{"compound": "surface-fluorinated monoclinic HfO2(-111) (F areal density 18.3 nm⁻²)", "system": "recoil ejection of HfF from the surface, outward-normal kick to the whole HfF group incl. shared ligands, 3 Hf-O, 3 Hf-F and 1 F-Hf bonds to the surface, Hf 2.23 Å below the highest atom, 1.31 nm² cell, 0 K, one trajectory, 22.28 eV recoil, departing fragment = kicked atoms plus ligands that stayed on them, minus any that broke away", "method": "r2SCAN molecular dynamics", "force pulling the departing fragment back (at 12.83 fs) [eV/Å]": 5.56, "force pulling the departing fragment back (at 23.14 fs) [eV/Å]": 4.93, "force pulling the departing fragment back (at 36.39 fs) [eV/Å]": 4.28, "force pulling the departing fragment back (at 50.23 fs) [eV/Å]": 4.89, "force pulling the departing fragment back (at 65.19 fs) [eV/Å]": 6.70, "force pulling the departing fragment back (at 82.41 fs) [eV/Å]": 6.36}
{"compound": "gaseous GaOCl", "system": "name: chlorooxogallium", "method": "binary-encounter-Bethe (BEB) theory on G0W0 levels//ωB97X-D3(BJ)", "remark": "this method missed its lab check", "peak total electron-impact ionization cross section [Å²]": 7.88}
{"compound": "amorphous indium gallium oxide with an atomic In:Ga ratio of 1:2", "system": "O atom (neighbours Ga at 1.87 Å (which has 5 O), In at 2.15 Å (6 O), Ga at 2.17 Å (5 O), In at 2.23 Å (5 O); 2.48 Å from the defect) at interstitial H (charge -1; as H on metal; nearest metals In at 1.8 Å, In at 2.0 Å, Ga at 2.7 Å, Ga at 2.9 Å and Ga at 3.0 Å)", "method": "r2SCAN", "remark": "not checked against measurements; a learned potential made the glass; usually not the lowest form at this charge; without the cell's charged background, about 0.2 eV higher per unit of positive charge; with the core hole its sign may differ", "initial-state O 1s binding-energy shift (relative to its element's mean in the defect-free film) [eV]": -0.76, "initial-state O 1s binding-energy shift (relative to the same atom without the defect) [eV]": -0.62}
{"compound": "4H-SiC", "space_group": "P63mc", "system": "complex of a P substitutional on Si and the Si vacancy, Si h site and Si k site, spin polarization 2 μB at q=+1, 3 μB at q=0, metastable atomic arrangement at q=+1", "method": "HSE06", "remark": "the same atoms are lower as another defect; may be a broken-symmetry spin state; the spin is unsure; such values missed their lab check", "relaxation energy (charge +1, from the geometry of charge 0) [eV]": 0.27, "Huang Rhys factor (charge +1, from the geometry of charge 0)": 4.2, "effective phonon energy (charge +1, along the +1/0 configuration coordinate) [meV]": 54, "relaxation energy (charge 0, from the geometry of charge +1) [eV]": 0.26, "Huang Rhys factor (charge 0, from the geometry of charge +1)": 4.1, "effective phonon energy (charge 0, along the +1/0 configuration coordinate) [meV]": 51}
{"compound": "additional Ar atom in a-WSi2", "system": "averaged over cells, tunneling neglected", "method": "PBEsol + harmonic transition-state theory on rescaled r2SCAN geometries and vibrations", "remark": "not checked against measurements; a site's energy may be too low, if the glass itself settled; a cell of the glass isn't fully settled; the settled glass's own saddles weren't calculated, which makes the barrier unsure; a most stable site has a host atom moved to another place, and a lower one may have been missed; the chain of hops may not join up in DFT; mostly host atoms move at a saddle, so the prefactor is poor; for H in metallic glasses such barriers are mostly above the measured ones; a learned potential made the glass; may be off by several orders of magnitude", "log10 of the diffusivity in m²/s (25 °C)": -83.9, "log10 of the diffusivity in m²/s (100 °C)": -68.4, "log10 of the diffusivity in m²/s (400 °C)": -41.0}
{"compound": "(CH3)3CNH2 adsorbed on Rh(111) precovered with 1.9 (Cp) per nm²", "system": "1.57 nm² cell", "method": "RPBE//rev-vdW-DF2", "remark": "the same calculation in rev-vdW-DF2 missed its lab check on clean surfaces; the clean surface's cell may differ in width", "change in adsorption energy from the clean surface (positive if weaker) [eV]": 0.42}
{"compound": "zinc-blende GaAs", "space_group": "F-43m", "system": "C on As's site next to Si on Ga's site, charge 0, atom: C with 1 Si at 1.90 Å and 3 Ga at 2.10 Å, part of the defect", "method": "HSE06 ΔSCF on r2SCAN geometries", "remark": "such values missed their lab check; one k-point can split like atoms by about 0.3 eV", "core-level C 1s binding-energy shift (relative to C on As's site at charge -1) [eV]": 0.62}
{"compound": "oxidation of the Ge–Si bond in SiGe (modeled by the cluster GeH3-SiH3) by H2O2 combined with HCl in aqueous solution", "system": "microsolvated by 3 additional waters, 1 M etchant with its components preassociated, oxidation in a single step", "method": "ωB97M-V/SMD//B3LYP-D4", "remark": "this method missed its lab check; ωB97M-V's barriers for Ge and SiGe are far above those from measured etch rates", "Gibbs energy barrier at 25 °C (largest rise from the reactants or any minimum reached first) [kJ/mol]": 136.9, "log10 of the Eyring rate per bond in s⁻¹ (25 °C, 1 mol/L of preassociated etchant)": -11.2}